Task: estimate the PBEsol result for Ca2SnGeSe4 (space group P2/m) (-2.25% biaxial strain in the (001) plane).
Answer: lowest optical phonon at the zone centre (negative if imaginary) 48.97 cm⁻¹

Q: What does SevenNet-0 (machine-learned potential) give for MoPt5 (space group Cmmm) (remark: without LO-TO splitting)?
A: The highest zone-center phonon is 149 cm⁻¹.